Calculated properties

Task: estimate the binary-encounter-Bethe (BEB) theory on G0W0 levels//ωB97X-D3(BJ) result for gaseous SiH(NH2) (name: amidohydridosilicon) (remark: not checked against measurements).
Answer: electron-impact ionization rate constant (Maxwellian EEDF, T_e = 2 eV) 4.2e-16 m³/s, electron-impact ionization rate constant (Maxwellian EEDF, T_e = 3 eV) 2.7e-15 m³/s, electron-impact ionization rate constant (Maxwellian EEDF, T_e = 5 eV) 1.4e-14 m³/s and electron-impact ionization rate constant (Maxwellian EEDF, T_e = 10 eV) 6e-14 m³/s

Task: estimate the binary-encounter-Bethe (BEB) theory on G0W0 levels//ωB97X-D3(BJ) result for gaseous ZnMe(CF3) (name: methyl(trifluoromethyl)zinc) (remark: not checked against measurements).
Answer: electron-impact ionization rate constant (Maxwellian EEDF, T_e = 2 eV) 1e-16 m³/s, electron-impact ionization rate constant (Maxwellian EEDF, T_e = 3 eV) 1.1e-15 m³/s, electron-impact ionization rate constant (Maxwellian EEDF, T_e = 5 eV) 8.8e-15 m³/s and electron-impact ionization rate constant (Maxwellian EEDF, T_e = 10 eV) 5.7e-14 m³/s

Q: What does binary-encounter-Bethe (BEB) theory on Hartree-Fock orbitals with an ωB97M-V threshold give for gaseous Ni(dmap) (name: (1-dimethylamino-2-propoxo)nickel) (remark: not checked against measurements; Hartree-Fock's electronic state differs from DFT's, so it's rougher)?
A: The electron-impact ionization rate constant (Maxwellian EEDF, T_e = 2 eV) is 1.7e-15 m³/s, the electron-impact ionization rate constant (Maxwellian EEDF, T_e = 3 eV) is 7.8e-15 m³/s, the electron-impact ionization rate constant (Maxwellian EEDF, T_e = 5 eV) is 3.4e-14 m³/s and the electron-impact ionization rate constant (Maxwellian EEDF, T_e = 10 eV) is 1.4e-13 m³/s.

Task: estimate the binary-encounter-Bethe (BEB) theory on G0W0 levels//ωB97X-D3(BJ) result for gaseous La(OAc)3 (name: tris(acetato)lanthanum) (remark: not checked against measurements).
Answer: electron-impact ionization rate constant (Maxwellian EEDF, T_e = 2 eV) 3.9e-16 m³/s, electron-impact ionization rate constant (Maxwellian EEDF, T_e = 3 eV) 3.8e-15 m³/s, electron-impact ionization rate constant (Maxwellian EEDF, T_e = 5 eV) 2.8e-14 m³/s and electron-impact ionization rate constant (Maxwellian EEDF, T_e = 10 eV) 1.7e-13 m³/s

Task: estimate the binary-encounter-Bethe (BEB) theory on G0W0 levels//ωB97X-D3(BJ) result for gaseous BF2Br (name: bromodifluoroborane) (remark: not checked against measurements).
Answer: electron-impact ionization rate constant (Maxwellian EEDF, T_e = 2 eV) 9.1e-17 m³/s, electron-impact ionization rate constant (Maxwellian EEDF, T_e = 3 eV) 9.4e-16 m³/s, electron-impact ionization rate constant (Maxwellian EEDF, T_e = 5 eV) 7.3e-15 m³/s and electron-impact ionization rate constant (Maxwellian EEDF, T_e = 10 eV) 4.4e-14 m³/s

Task: estimate the binary-encounter-Bethe (BEB) theory on Hartree-Fock orbitals with an ωB97M-V threshold result for gaseous Cu(OH)(iPr-amd) (name: (N,N'-diisopropylacetamidinato)(hydroxo)copper) (remark: not checked against measurements).
Answer: electron-impact ionization rate constant (Maxwellian EEDF, T_e = 2 eV) 6.9e-16 m³/s, electron-impact ionization rate constant (Maxwellian EEDF, T_e = 3 eV) 4.8e-15 m³/s, electron-impact ionization rate constant (Maxwellian EEDF, T_e = 5 eV) 3.1e-14 m³/s and electron-impact ionization rate constant (Maxwellian EEDF, T_e = 10 eV) 1.7e-13 m³/s

Q: What does binary-encounter-Bethe (BEB) theory on G0W0 levels//ωB97X-D3(BJ) give for gaseous WCl6 (name: tungsten hexachloride) (remark: not checked against measurements)?
A: The electron-impact ionization rate constant (Maxwellian EEDF, T_e = 2 eV) is 4.7e-16 m³/s, the electron-impact ionization rate constant (Maxwellian EEDF, T_e = 3 eV) is 4.6e-15 m³/s, the electron-impact ionization rate constant (Maxwellian EEDF, T_e = 5 eV) is 3.3e-14 m³/s and the electron-impact ionization rate constant (Maxwellian EEDF, T_e = 10 eV) is 1.8e-13 m³/s.

Q: What does binary-encounter-Bethe (BEB) theory on Hartree-Fock orbitals with an ωB97M-V threshold give for gaseous PMe2(NiPr2) (name: (diisopropylamino)dimethylphosphine) (remark: not checked against measurements)?
A: The electron-impact ionization rate constant (Maxwellian EEDF, T_e = 2 eV) is 9e-16 m³/s, the electron-impact ionization rate constant (Maxwellian EEDF, T_e = 3 eV) is 6e-15 m³/s, the electron-impact ionization rate constant (Maxwellian EEDF, T_e = 5 eV) is 3.6e-14 m³/s and the electron-impact ionization rate constant (Maxwellian EEDF, T_e = 10 eV) is 1.9e-13 m³/s.

Q: What does binary-encounter-Bethe (BEB) theory on Hartree-Fock orbitals with an ωB97M-V threshold give for gaseous Y(OH)(OiPr)2 (name: hydroxodiisopropoxoyttrium) (remark: not checked against measurements)?
A: The electron-impact ionization rate constant (Maxwellian EEDF, T_e = 2 eV) is 4.9e-16 m³/s, the electron-impact ionization rate constant (Maxwellian EEDF, T_e = 3 eV) is 4.1e-15 m³/s, the electron-impact ionization rate constant (Maxwellian EEDF, T_e = 5 eV) is 2.9e-14 m³/s and the electron-impact ionization rate constant (Maxwellian EEDF, T_e = 10 eV) is 1.6e-13 m³/s.

Task: estimate the binary-encounter-Bethe (BEB) theory on G0W0 levels//ωB97X-D3(BJ) result for gaseous MnH(CO)5 (name: pentacarbonylhydridomanganese) (remark: not checked against measurements).
Answer: electron-impact ionization rate constant (Maxwellian EEDF, T_e = 2 eV) 3.8e-16 m³/s, electron-impact ionization rate constant (Maxwellian EEDF, T_e = 3 eV) 2.8e-15 m³/s, electron-impact ionization rate constant (Maxwellian EEDF, T_e = 5 eV) 1.8e-14 m³/s and electron-impact ionization rate constant (Maxwellian EEDF, T_e = 10 eV) 1.1e-13 m³/s

Task: estimate the binary-encounter-Bethe (BEB) theory on Hartree-Fock orbitals with an ωB97M-V threshold result for gaseous Ni(OH)(iPr-amd) (name: (N,N'-diisopropylacetamidinato)(hydroxo)nickel) (remark: not checked against measurements).
Answer: electron-impact ionization rate constant (Maxwellian EEDF, T_e = 2 eV) 6.9e-16 m³/s, electron-impact ionization rate constant (Maxwellian EEDF, T_e = 3 eV) 4.8e-15 m³/s, electron-impact ionization rate constant (Maxwellian EEDF, T_e = 5 eV) 3.1e-14 m³/s and electron-impact ionization rate constant (Maxwellian EEDF, T_e = 10 eV) 1.7e-13 m³/s

Q: What does binary-encounter-Bethe (BEB) theory on G0W0 levels//ωB97X-D3(BJ) give for gaseous BH3(OMe2) (name: (dimethyl ether)trihydridoboron) (remark: not checked against measurements)?
A: The electron-impact ionization rate constant (Maxwellian EEDF, T_e = 2 eV) is 1.9e-16 m³/s, the electron-impact ionization rate constant (Maxwellian EEDF, T_e = 3 eV) is 1.8e-15 m³/s, the electron-impact ionization rate constant (Maxwellian EEDF, T_e = 5 eV) is 1.3e-14 m³/s and the electron-impact ionization rate constant (Maxwellian EEDF, T_e = 10 eV) is 7.2e-14 m³/s.

Q: What does binary-encounter-Bethe (BEB) theory on G0W0 levels//ωB97X-D3(BJ) give for gaseous Ga(allyl)2 (name: bis(allyl)gallium) (remark: not checked against measurements)?
A: The electron-impact ionization rate constant (Maxwellian EEDF, T_e = 2 eV) is 1.1e-15 m³/s, the electron-impact ionization rate constant (Maxwellian EEDF, T_e = 3 eV) is 6.6e-15 m³/s, the electron-impact ionization rate constant (Maxwellian EEDF, T_e = 5 eV) is 3.4e-14 m³/s and the electron-impact ionization rate constant (Maxwellian EEDF, T_e = 10 eV) is 1.5e-13 m³/s.

Q: What does binary-encounter-Bethe (BEB) theory on G0W0 levels//ωB97X-D3(BJ) give for gaseous MgBr2 (name: magnesium dibromide) (remark: not checked against measurements)?
A: The electron-impact ionization rate constant (Maxwellian EEDF, T_e = 2 eV) is 4e-16 m³/s, the electron-impact ionization rate constant (Maxwellian EEDF, T_e = 3 eV) is 3.4e-15 m³/s, the electron-impact ionization rate constant (Maxwellian EEDF, T_e = 5 eV) is 2.1e-14 m³/s and the electron-impact ionization rate constant (Maxwellian EEDF, T_e = 10 eV) is 9.7e-14 m³/s.

Q: What does binary-encounter-Bethe (BEB) theory on G0W0 levels//ωB97X-D3(BJ) give for gaseous [LiH]2 (name: lithium hydride dimer) (remark: not checked against measurements)?
A: The electron-impact ionization rate constant (Maxwellian EEDF, T_e = 2 eV) is 7.5e-16 m³/s, the electron-impact ionization rate constant (Maxwellian EEDF, T_e = 3 eV) is 4.2e-15 m³/s, the electron-impact ionization rate constant (Maxwellian EEDF, T_e = 5 eV) is 1.9e-14 m³/s and the electron-impact ionization rate constant (Maxwellian EEDF, T_e = 10 eV) is 6.5e-14 m³/s.

Task: estimate the binary-encounter-Bethe (BEB) theory on G0W0 levels//ωB97X-D3(BJ) result for gaseous SeHF (name: fluorohydridoselenium) (remark: not checked against measurements).
Answer: electron-impact ionization rate constant (Maxwellian EEDF, T_e = 2 eV) 1.6e-16 m³/s, electron-impact ionization rate constant (Maxwellian EEDF, T_e = 3 eV) 1.2e-15 m³/s, electron-impact ionization rate constant (Maxwellian EEDF, T_e = 5 eV) 7.4e-15 m³/s and electron-impact ionization rate constant (Maxwellian EEDF, T_e = 10 eV) 3.7e-14 m³/s